1. Cu3 O5 Sr2 (Cmmm, #65): r²SCAN+rVV10 density 5.71 g/cm³, energy above competing phases 6 meV/atom, cohesive energy 4.80 eV/atom
2. In1 Pd8 (I4/mmm, #139): PBE volume 15.8 Å³/atom
3. As1 Cs1 Mn2 S1 (I4mm, #107): r²SCAN+rVV10 volume 24.8 Å³/atom
4. spinel LiCrGeO4 (Imma, #74): r2SCAN volume 9.9 Å³/atom
5. SbCl5 (antimony pentachloride) (P63/mmc, #194): HSE06 calculated least direct gap 2.65 eV
6. Hg3(BO3)2 (mercury(II) orthoborate) (R-3c, #167): r²SCANh formation energy -1.42 eV/atom
7. Mn1 O4 Zn3 (Pmc21, #26): r²SCAN+U+rVV10 magnetic moment 0.00 μB/atom
8. Gd1 Hf1 Os2 (Fm-3m, #225): r2SCAN magnetic moment 1.78 μB/atom
9. Cs2 Na1 P1 (P63/mmc, #194): r2SCAN magnetic moment 0.00 μB/atom
10. ordered Hf0.75Ti1.25Al (P-3m1, #164): r2SCAN magnetic moment 0.00 μB/atom
11. KAsO3 (potassium metaarsenate) (Pbcn, #60): HSE06 calculated band gap 5.33 eV
12. H1 Sb1 Ti3 (Pm-3m, #221): PBEsol formation energy -0.54 eV/atom
13. Sc2Sb (P4/nmm): r²SCAN+rVV10 density 5.09 g/cm³, energy above competing phases -31 meV/atom, cohesive energy 4.66 eV/atom, states at Fermi level 0.62 per eV per atom
14. Cs1 Cu3 O2 (P63/mmc, #194): HSE06 calculated least direct gap 2.55 eV
15. PdI2Br2 (Cmmm): rev-vdW-DF2 volume 30.9 Å³/atom
16. Bi2 Cs2 Pd1 (P4/mmm, #123): PBE formation energy -0.29 eV/atom
17. Sr2HfO4 (Cmce): HSE06 calculated band gap 5.53 eV
18. Ba2 Cl6 Ra1 (Immm, #71), gap: HSE06: the Bethe-Salpeter equation (on r²SCAN's bands, from HSE06's gap) photon energy of the first bright exciton (counted from HSE06's gap) 6.00 eV
19. Cu1 K2 Sb1 (Cmcm, #63), compare: mixture: BEEF-vdW formation energy in BEEF-vdW -0.367 eV per atom, spread of the formation energy over BEEF-vdW's ensemble 0.112 eV per atom, spread of the energy above the mixture of its competing phases 41 meV per atom, share of the ensemble in which it lies below the mixture of its competing phases 83 %
20. MgAgAs-type HoAuSn: r2SCAN formation energy -0.97 eV/atom
21. Na7NbSiSe8 (P1): HSE06 volume 27.5 Å³/atom
22. As1 H1 Sr1 Zr1 (P4/nmm, #129): PBEsol density 5.19 g/cm³, states at Fermi level 0.50 per eV per atom
23. O1 S1 Si1 (P212121, #19): r2SCAN magnetic moment 0.00 μB/atom
24. Na2ZnSiS4 (Pc): HSE06 calculated band gap 4.31 eV
25. As3 Cs2 (R-3c, #167): HSE06 calculated band gap 1.16 eV
26. Be5 H12 K2 (P-4, #81): r2SCAN magnetic moment 0.00 μB/atom
27. F6 In1 Nb1 (R-3, #148): r2SCAN density 3.53 g/cm³, cohesive energy 4.77 eV/atom
28. B4 Lu1 V1 (P6/mmm, #191): r2SCAN volume 9.3 Å³/atom
29. NbMoS2Br2 (Imm2): HSE06 calculated least direct gap 1.32 eV
30. Be1 Cu2 S4 Si1 (I-4, #82): r2SCAN magnetic moment 0.00 μB/atom
31. beta-nickel diarsenide: PBE shear modulus 53 GPa, Young's modulus 139 GPa
32. Co1 Ga1 Ni2 Se4 (Cm, #8): r2SCAN density 5.57 g/cm³, cohesive energy 3.76 eV/atom